We ran rev-vdW-DF2 on PdNi2Zn3 in P4/mmm (remark: doubtful: it includes the strain energy of another functional's geometry) and found that its formation enthalpy is -0.3 eV per atom.

When CaMgGa2 in Fm-3m is calculated with DFT (LDA) (remark: doubtful: it includes the strain energy of another functional's geometry), the formation enthalpy is -0.4 eV per atom.